Computed values

missing N atom near the interface of a Si<sub>3</sub>N<sub>4</sub> film on Si(001), depth 2.3 Å in a-Si<sub>3</sub>N<sub>4</sub> from interface 2, site with 3 Si bonds, Fermi level at the Si valence-band maximum, referenced to N<sub>2</sub> molecules / HISS (remark: one site in one model; includes a wider rearrangement of the stack; the carrier is trapped on other atoms nearby; its rebonding leaves an atom further out short of a bond; not checked against measurements) / ΔE<sub>f</sub>, charge state 0: 3.96 eV
CF<sub>2</sub>C(O)CHC(CF<sub>3</sub>)O loss from adsorbed Cu(CF<sub>2</sub>C(O)CHC(CF<sub>3</sub>)O) to give Cu* + CF<sub>2</sub>C(O)CHC(CF<sub>3</sub>)O* on Al/Cu-terminated η2-CuAl(001) (b < c < a setting) / r2SCAN+rVV10//rev-vdW-DF2 (remark: the same calculation in rev-vdW-DF2 missed its lab check; DFT didn't follow the whole path) / activation barrier relative to the adsorbed reactant: 0.82 eV
amorphous HfO<sub>2</sub>/amorphous InGaZn<sub>4</sub>O<sub>7</sub> heterostructure, Ga atom (bonded to 4 O at 1.83 to 1.94 Å; 2.8 Å from the defect's centre; 4.4 Å into the amorphous InGaZn4O7 from the interface) at an O vacancy (charge +2; 2.7 Å into the amorphous InGaZn4O7 from the interface) in a stack / r2SCAN ΔSCF on HSE06 geometries (remark: atoms' shifts narrowly missed their lab check; one small model of the interface; includes a wider rearrangement of the stack) / ΔE<sub>B</sub>(Ga 2p) referenced to the average line position inside the a-InGaZn<sub>4</sub>O<sub>7</sub> layer without the defect: 0.20 eV
aqueous conversion of [LaF4(OH)(H2O)2]²⁻ (capped trigonal prismatic, singlet) to [LaF4(OH)(H2O)]²⁻ (octahedral, singlet), reaction balanced with liquid water / ωB97M-V/SMD//B3LYP-D4 with 12 explicit outer waters and a learned potential's vibrations (remark: not checked against measurements; unsure by about 10 kJ/mol) / change in standard Gibbs free energy at 25 °C: 12.0 kJ/mol
Ir(111)-(2×2) with 0.25 ML of O in fcc sites, C atom (in C4H11NSi; bonded to 3 H and C; one of 2 alike) of reacted SiH3(NEt2) (split into C4H11NSi (on Ir and O), OH (with O from the slab, with no bond to the surface) and H (on Ir)), θ = 0.98 nm⁻² / r2SCAN on r2SCAN+rVV10 geometries (remark: other products may be lower) / net Bader charge of the carbon atom in the ground state: -0.02 e / peak-to-peak variation of the initial-state carbon 1s shift among like atoms: 0.31 eV
wet-etch step in which aqueous HF<sub>2</sub>⁻ breaks the Ge-Si bond of the SiGe cluster model Ge(SiH<sub>3</sub>)(OH)F-SiH<sub>3</sub>, with 3 extra explicit water molecules and 1 M etchant, via an associative route / PBE0-D3(BJ)/SMD//B3LYP-D4 (remark: this method missed its lab check; the change with temperature is unreliable; ωB97M-V's barriers for Ge and SiGe are far above those from measured etch rates) / log10(k<sub>Eyring</sub>/s⁻¹) per bond at 80 °C with 1 mol/L etchant: -9.7
S on Si's site near the interface of pseudomorphic Si0.75Ge0.25 on Si(001), depth 2.1 Å in Si (interface 1), site coordinated by 4 Si / TASK (remark: one site in one model; the same calculation in HSE06 missed its lab check) / +2/+1 trap level above the Si<sub>0.75</sub>Ge<sub>0.25</sub> valence band edge: 0.01 eV / +1/0 trap level above the Si<sub>0.75</sub>Ge<sub>0.25</sub> valence band edge: 0.61 eV
amorphous oxide with a metal composition of In:Ga:Zn = 4:2:3, In atom (bonded to 6 O; 3.87 Å from the defect) at an O vacancy holding one H (charge -1; as H on metal; the missing O was bonded to 1 In, 1 Ga and 2 Zn; nearest metals Zn at 1.6 Å, Ga at 1.7 Å, Zn at 2.0 Å, In at 2.6 Å and Zn at 3.2 Å) / r2SCAN meta-GGA (remark: not checked against measurements; a learned potential made the glass; it may ionize in a larger cell; metals trap two of the electrons, and in HSE06 such forms are almost never as stable as charge +1; without the cell's charged background, about 0.2 eV higher per unit of positive charge; with the core hole its sign may differ) / ΔE<sub>B</sub>(In 1s, initial state) with respect to the pristine-film In average: 0.27 eV / initial-state chemical shift of the In 1s XPS binding energy from the same atom's defect-free value: -0.16 eV